DFT results

Task: estimate the PBEsol (partly with r2SCAN force constants) + T-matrix and Boltzmann transport result for a Se-for-O substitution in sapphire (Al₂O₃) (neutral, 1e20 defects/cm³) (remark: the same calculation in r2SCAN missed its lab check).
Answer: average inverse relaxation time for phonon-defect scattering at 2 THz (force-constant change ΔK only) 0.79 ns⁻¹, average inverse relaxation time for phonon-defect scattering at 3 THz (force-constant change ΔK only) 4.6 ns⁻¹, average inverse relaxation time for phonon-defect scattering at 4 THz (force-constant change ΔK only) 19 ns⁻¹, average inverse relaxation time for phonon-defect scattering at 6 THz (force-constant change ΔK only) 190 ns⁻¹, average inverse relaxation time for phonon-defect scattering at 8 THz (force-constant change ΔK only) 170 ns⁻¹ and average inverse relaxation time for phonon-defect scattering at 12 THz (force-constant change ΔK only) 200 ns⁻¹

Q: What does r2SCAN + T-matrix and Boltzmann transport give for an Er-for-C substitution in 4H-CSi (4H polytype, quasi-cubic (k) C site, charge +3, Er relaxed off the site, like an interstitial beside a vacancy, no free-carrier scattering, 1e20 defects/cm³) (remark: this method missed its lab check on dopants that give free carriers; the defect's scattering is probably a little low)?
A: The average inverse relaxation time for phonon-defect scattering at 2 THz (force-constant change ΔK only) is 0.51 ns⁻¹, the average inverse relaxation time for phonon-defect scattering at 3 THz (force-constant change ΔK only) is 2.9 ns⁻¹, the average inverse relaxation time for phonon-defect scattering at 4 THz (force-constant change ΔK only) is 12 ns⁻¹, the average inverse relaxation time for phonon-defect scattering at 6 THz (force-constant change ΔK only) is 190 ns⁻¹, the average inverse relaxation time for phonon-defect scattering at 8 THz (force-constant change ΔK only) is 250 ns⁻¹ and the average inverse relaxation time for phonon-defect scattering at 12 THz (force-constant change ΔK only) is 250 ns⁻¹.

Q: What does HSE06 (partly with r2SCAN force constants) + T-matrix and Boltzmann transport give for a C-for-In substitution in bixbyite In₂O₃ (C2-symmetric In site, charge +1, C relaxed off the site, like an interstitial beside a vacancy, no free-carrier scattering, 1e20 defects/cm³) (remark: the same calculation in r2SCAN missed its lab check on dopants that give free carriers; the defect's scattering is probably a little low; rough, as an atom is too loosely held to be harmonic)?
A: The average inverse relaxation time for phonon-defect scattering at 0.5 THz (force-constant change ΔK only) is 0.24 ns⁻¹, the average inverse relaxation time for phonon-defect scattering at 1 THz (force-constant change ΔK only) is 4.6 ns⁻¹, the average inverse relaxation time for phonon-defect scattering at 1.5 THz (force-constant change ΔK only) is 80 ns⁻¹, the average inverse relaxation time for phonon-defect scattering at 2 THz (force-constant change ΔK only) is 70 ns⁻¹, the average inverse relaxation time for phonon-defect scattering at 3 THz (force-constant change ΔK only) is 160 ns⁻¹ and the average inverse relaxation time for phonon-defect scattering at 4 THz (force-constant change ΔK only) is 140 ns⁻¹.

Q: What does HSE06 (partly with r2SCAN force constants) + T-matrix and Boltzmann transport give for Sc on Ga's site in beta-Ga2O3 (C2/m) (octahedral Ga site, neutral, 1e20 defects/cm³) (remark: the same calculation in r2SCAN missed its lab check; the longest shear waves are probably too slow)?
A: The average inverse relaxation time for phonon-defect scattering at 1 THz (force-constant change ΔK only) is 0.045 ns⁻¹.

Q: What does HSE06 (partly with r2SCAN force constants) + T-matrix and Boltzmann transport give for a Ti-for-Zn substitution in zincite (OZn) (charge +2, no free-carrier scattering, 1e20 defects/cm³) (remark: the same calculation in r2SCAN missed its lab check on dopants that give free carriers; the defect's scattering is probably a little low; the longest shear waves are probably too slow)?
A: The average inverse relaxation time for phonon-defect scattering at 0.5 THz (force-constant change ΔK only) is 0.026 ns⁻¹ and the average inverse relaxation time for phonon-defect scattering at 1 THz (force-constant change ΔK only) is 0.27 ns⁻¹.

Task: estimate the r2SCAN + T-matrix and Boltzmann transport result for substitutional La in cubic diamond (C) (charge +1, no free-carrier scattering, 1e20 defects/cm³) (remark: this method missed its lab check on dopants that give free carriers).
Answer: average inverse relaxation time for phonon-defect scattering at 4 THz (force-constant change ΔK only) 0.33 ns⁻¹, average inverse relaxation time for phonon-defect scattering at 6 THz (force-constant change ΔK only) 1.7 ns⁻¹, average inverse relaxation time for phonon-defect scattering at 8 THz (force-constant change ΔK only) 6.0 ns⁻¹, average inverse relaxation time for phonon-defect scattering at 12 THz (force-constant change ΔK only) 49 ns⁻¹, average inverse relaxation time for phonon-defect scattering at 16 THz (force-constant change ΔK only) 210 ns⁻¹ and average inverse relaxation time for phonon-defect scattering at 24 THz (force-constant change ΔK only) 160 ns⁻¹

Task: estimate the PBEsol (partly with r2SCAN force constants) + T-matrix and Boltzmann transport result for a Si-for-B substitution in zinc-blende BP (charge +1, no free-carrier scattering, 1e20 defects/cm³) (remark: the same calculation in r2SCAN missed its lab check on dopants that give free carriers).
Answer: average inverse relaxation time for phonon-defect scattering at 1.5 THz (force-constant change ΔK only) 0.012 ns⁻¹, average inverse relaxation time for phonon-defect scattering at 2 THz (force-constant change ΔK only) 0.040 ns⁻¹, average inverse relaxation time for phonon-defect scattering at 3 THz (force-constant change ΔK only) 0.23 ns⁻¹, average inverse relaxation time for phonon-defect scattering at 4 THz (force-constant change ΔK only) 0.89 ns⁻¹, average inverse relaxation time for phonon-defect scattering at 6 THz (force-constant change ΔK only) 13 ns⁻¹ and average inverse relaxation time for phonon-defect scattering at 8 THz (force-constant change ΔK only) 64 ns⁻¹

Task: estimate the r2SCAN + T-matrix and Boltzmann transport result for interstitial W in zinc-blende GaAs (F-43m) (neutral, 1e20 defects/cm³) (remark: this method missed its lab check).
Answer: average inverse relaxation time for phonon-defect scattering at 0.5 THz (force-constant change ΔK only) 0.052 ns⁻¹, average inverse relaxation time for phonon-defect scattering at 1 THz (force-constant change ΔK only) 1.2 ns⁻¹, average inverse relaxation time for phonon-defect scattering at 1.5 THz (force-constant change ΔK only) 27 ns⁻¹, average inverse relaxation time for phonon-defect scattering at 2 THz (force-constant change ΔK only) 140 ns⁻¹, average inverse relaxation time for phonon-defect scattering at 3 THz (force-constant change ΔK only) 99 ns⁻¹ and average inverse relaxation time for phonon-defect scattering at 4 THz (force-constant change ΔK only) 110 ns⁻¹

Task: estimate the r2SCAN + T-matrix and Boltzmann transport result for an Al-for-In substitution in zinc-blende AsIn (neutral, 1e20 defects/cm³) (remark: this method missed its lab check; the host's gap nearly or wholly closes in this functional).
Answer: average inverse relaxation time for phonon-defect scattering at 0.5 THz (force-constant change ΔK only) 0.013 ns⁻¹, average inverse relaxation time for phonon-defect scattering at 1 THz (force-constant change ΔK only) 0.46 ns⁻¹, average inverse relaxation time for phonon-defect scattering at 1.5 THz (force-constant change ΔK only) 9.3 ns⁻¹ and average inverse relaxation time for phonon-defect scattering at 2 THz (force-constant change ΔK only) 28 ns⁻¹

Task: estimate the r2SCAN + T-matrix and Boltzmann transport result for a Bi-for-Si substitution in zinc-blende Ge₀.₅Si₀.₅ (ordered model, charge +1, no free-carrier scattering, 1e20 defects/cm³) (remark: this method missed its lab check on dopants that give free carriers; the real, disordered material conducts heat much less well).
Answer: average inverse relaxation time for phonon-defect scattering at 0.5 THz (force-constant change ΔK only) 0.0023 ns⁻¹, average inverse relaxation time for phonon-defect scattering at 1 THz (force-constant change ΔK only) 0.044 ns⁻¹, average inverse relaxation time for phonon-defect scattering at 1.5 THz (force-constant change ΔK only) 0.33 ns⁻¹, average inverse relaxation time for phonon-defect scattering at 2 THz (force-constant change ΔK only) 2.5 ns⁻¹, average inverse relaxation time for phonon-defect scattering at 3 THz (force-constant change ΔK only) 56 ns⁻¹ and average inverse relaxation time for phonon-defect scattering at 4 THz (force-constant change ΔK only) 27 ns⁻¹

Q: What does r2SCAN + T-matrix and Boltzmann transport give for a C-for-In substitution in zinc-blende InP (F4̄3m) (charge +1, no free-carrier scattering, 1e20 defects/cm³) (remark: this method missed its lab check on dopants that give free carriers; the defect's scattering is probably a little low)?
A: The average inverse relaxation time for phonon-defect scattering at 0.5 THz (force-constant change ΔK only) is 0.025 ns⁻¹, the average inverse relaxation time for phonon-defect scattering at 1 THz (force-constant change ΔK only) is 0.87 ns⁻¹, the average inverse relaxation time for phonon-defect scattering at 1.5 THz (force-constant change ΔK only) is 15 ns⁻¹, the average inverse relaxation time for phonon-defect scattering at 2 THz (force-constant change ΔK only) is 51 ns⁻¹ and the average inverse relaxation time for phonon-defect scattering at 3 THz (force-constant change ΔK only) is 87 ns⁻¹.

Task: estimate the HSE06 (partly with r2SCAN force constants) + T-matrix and Boltzmann transport result for a P-for-B substitution in c-AsB (charge +2, no free-carrier scattering, 1e20 defects/cm³) (remark: the same calculation in r2SCAN missed its lab check on dopants that give free carriers; from a small supercell, whose images affect the defect strongly).
Answer: average inverse relaxation time for phonon-defect scattering at 1.5 THz (force-constant change ΔK only) 0.042 ns⁻¹, average inverse relaxation time for phonon-defect scattering at 2 THz (force-constant change ΔK only) 0.16 ns⁻¹, average inverse relaxation time for phonon-defect scattering at 3 THz (force-constant change ΔK only) 1.3 ns⁻¹, average inverse relaxation time for phonon-defect scattering at 4 THz (force-constant change ΔK only) 12 ns⁻¹, average inverse relaxation time for phonon-defect scattering at 6 THz (force-constant change ΔK only) 37 ns⁻¹ and average inverse relaxation time for phonon-defect scattering at 8 THz (force-constant change ΔK only) 13 ns⁻¹

Task: estimate the PBEsol (partly with r2SCAN force constants) + T-matrix and Boltzmann transport result for substitutional Cr in diamond-cubic Ge (charge -1, 3 unpaired electrons, no free-carrier scattering, 1e20 defects/cm³) (remark: the same calculation in r2SCAN missed its lab check on dopants that give free carriers; leaves out scattering by the defect's spin or reorientation; from a small supercell, whose images affect the defect strongly; the host's gap nearly or wholly closes in this functional).
Answer: average inverse relaxation time for phonon-defect scattering at 0.5 THz (force-constant change ΔK only) 1.5 ns⁻¹, average inverse relaxation time for phonon-defect scattering at 1 THz (force-constant change ΔK only) 350 ns⁻¹, average inverse relaxation time for phonon-defect scattering at 1.5 THz (force-constant change ΔK only) 52 ns⁻¹, average inverse relaxation time for phonon-defect scattering at 2 THz (force-constant change ΔK only) 89 ns⁻¹, average inverse relaxation time for phonon-defect scattering at 3 THz (force-constant change ΔK only) 70 ns⁻¹ and average inverse relaxation time for phonon-defect scattering at 4 THz (force-constant change ΔK only) 6.8 ns⁻¹

Q: What does r2SCAN + T-matrix and Boltzmann transport give for a C-for-Al substitution in B3 AlP (charge +1, no free-carrier scattering, 1e20 defects/cm³) (remark: this method missed its lab check on dopants that give free carriers; the defect's scattering is probably a little low)?
A: The average inverse relaxation time for phonon-defect scattering at 1 THz (force-constant change ΔK only) is 0.040 ns⁻¹, the average inverse relaxation time for phonon-defect scattering at 1.5 THz (force-constant change ΔK only) is 0.25 ns⁻¹, the average inverse relaxation time for phonon-defect scattering at 2 THz (force-constant change ΔK only) is 1.1 ns⁻¹, the average inverse relaxation time for phonon-defect scattering at 3 THz (force-constant change ΔK only) is 13 ns⁻¹, the average inverse relaxation time for phonon-defect scattering at 4 THz (force-constant change ΔK only) is 62 ns⁻¹ and the average inverse relaxation time for phonon-defect scattering at 6 THz (force-constant change ΔK only) is 110 ns⁻¹.

Task: estimate the PBEsol (partly with r2SCAN force constants) + T-matrix and Boltzmann transport result for Co on Ga's site in zinc-blende GaP (F-43m) (charge -1, 3 unpaired electrons, no free-carrier scattering, 1e20 defects/cm³) (remark: the same calculation in r2SCAN missed its lab check on dopants that give free carriers; the defect's scattering is probably a little low; leaves out scattering by the defect's spin or reorientation; the change in the bonds probably reaches beyond the atoms calculated).
Answer: average inverse relaxation time for phonon-defect scattering at 0.5 THz (force-constant change ΔK only) 0.0020 ns⁻¹, average inverse relaxation time for phonon-defect scattering at 1 THz (force-constant change ΔK only) 0.037 ns⁻¹, average inverse relaxation time for phonon-defect scattering at 1.5 THz (force-constant change ΔK only) 0.24 ns⁻¹, average inverse relaxation time for phonon-defect scattering at 2 THz (force-constant change ΔK only) 1.4 ns⁻¹ and average inverse relaxation time for phonon-defect scattering at 3 THz (force-constant change ΔK only) 25 ns⁻¹

Task: estimate the PBEsol (partly with r2SCAN force constants) + T-matrix and Boltzmann transport result for a H-for-As substitution in zinc-blende AlAs (neutral, H relaxed off the site, like an interstitial beside a vacancy, 1e20 defects/cm³) (remark: the same calculation in r2SCAN missed its lab check).
Answer: average inverse relaxation time for phonon-defect scattering at 0.5 THz (force-constant change ΔK only) 0.11 ns⁻¹, average inverse relaxation time for phonon-defect scattering at 1 THz (force-constant change ΔK only) 3.5 ns⁻¹, average inverse relaxation time for phonon-defect scattering at 1.5 THz (force-constant change ΔK only) 130 ns⁻¹, average inverse relaxation time for phonon-defect scattering at 2 THz (force-constant change ΔK only) 89 ns⁻¹, average inverse relaxation time for phonon-defect scattering at 3 THz (force-constant change ΔK only) 91 ns⁻¹ and average inverse relaxation time for phonon-defect scattering at 4 THz (force-constant change ΔK only) 82 ns⁻¹

Task: estimate the PBEsol (partly with r2SCAN force constants) + T-matrix and Boltzmann transport result for an Y-for-Zn substitution in GaInO₄Zn (R3m) (ordered model, charge +1, no free-carrier scattering, 1e20 defects/cm³) (remark: the same calculation in r2SCAN missed its lab check on dopants that give free carriers; the defect's scattering is probably a little low; the real, disordered material conducts heat much less well).
Answer: average inverse relaxation time for phonon-defect scattering at 0.5 THz (force-constant change ΔK only) 0.037 ns⁻¹, average inverse relaxation time for phonon-defect scattering at 1 THz (force-constant change ΔK only) 0.51 ns⁻¹, average inverse relaxation time for phonon-defect scattering at 1.5 THz (force-constant change ΔK only) 4.1 ns⁻¹, average inverse relaxation time for phonon-defect scattering at 2 THz (force-constant change ΔK only) 10 ns⁻¹, average inverse relaxation time for phonon-defect scattering at 3 THz (force-constant change ΔK only) 51 ns⁻¹ and average inverse relaxation time for phonon-defect scattering at 4 THz (force-constant change ΔK only) 18 ns⁻¹

Q: What does r2SCAN + T-matrix and Boltzmann transport give for an As-for-B substitution in BN (F4̄3m) (charge +2, no free-carrier scattering, 1e20 defects/cm³) (remark: this method missed its lab check on dopants that give free carriers; the defect's scattering is probably a little low)?
A: The average inverse relaxation time for phonon-defect scattering at 3 THz (force-constant change ΔK only) is 0.030 ns⁻¹, the average inverse relaxation time for phonon-defect scattering at 4 THz (force-constant change ΔK only) is 0.10 ns⁻¹, the average inverse relaxation time for phonon-defect scattering at 6 THz (force-constant change ΔK only) is 0.59 ns⁻¹, the average inverse relaxation time for phonon-defect scattering at 8 THz (force-constant change ΔK only) is 2.1 ns⁻¹, the average inverse relaxation time for phonon-defect scattering at 12 THz (force-constant change ΔK only) is 14 ns⁻¹ and the average inverse relaxation time for phonon-defect scattering at 16 THz (force-constant change ΔK only) is 58 ns⁻¹.

Q: What does PBEsol (partly with r2SCAN force constants) + T-matrix and Boltzmann transport give for a C-for-Hf substitution in monoclinic HfO₂ (charge -4, C relaxed off the site, like an interstitial beside a vacancy, no free-carrier scattering, 1e20 defects/cm³) (remark: the same calculation in r2SCAN missed its lab check on dopants that give free carriers; the defect's scattering is probably a little low; the host's anharmonic force constants fit less well than usual)?
A: The average inverse relaxation time for phonon-defect scattering at 1.5 THz (force-constant change ΔK only) is 84 ns⁻¹, the average inverse relaxation time for phonon-defect scattering at 2 THz (force-constant change ΔK only) is 150 ns⁻¹, the average inverse relaxation time for phonon-defect scattering at 3 THz (force-constant change ΔK only) is 140 ns⁻¹, the average inverse relaxation time for phonon-defect scattering at 4 THz (force-constant change ΔK only) is 150 ns⁻¹, the average inverse relaxation time for phonon-defect scattering at 6 THz (force-constant change ΔK only) is 160 ns⁻¹ and the average inverse relaxation time for phonon-defect scattering at 8 THz (force-constant change ΔK only) is 190 ns⁻¹.

Q: What does r2SCAN + T-matrix and Boltzmann transport give for a Pd-for-Al substitution in wurtzite AlN (P6₃mc) (neutral, 3 unpaired electrons, 1e20 defects/cm³) (remark: this method missed its lab check; leaves out scattering by the defect's spin or reorientation)?
A: The average inverse relaxation time for phonon-defect scattering at 2 THz (force-constant change ΔK only) is 0.29 ns⁻¹, the average inverse relaxation time for phonon-defect scattering at 3 THz (force-constant change ΔK only) is 1.8 ns⁻¹, the average inverse relaxation time for phonon-defect scattering at 4 THz (force-constant change ΔK only) is 8.9 ns⁻¹, the average inverse relaxation time for phonon-defect scattering at 6 THz (force-constant change ΔK only) is 190 ns⁻¹, the average inverse relaxation time for phonon-defect scattering at 8 THz (force-constant change ΔK only) is 88 ns⁻¹ and the average inverse relaxation time for phonon-defect scattering at 12 THz (force-constant change ΔK only) is 72 ns⁻¹.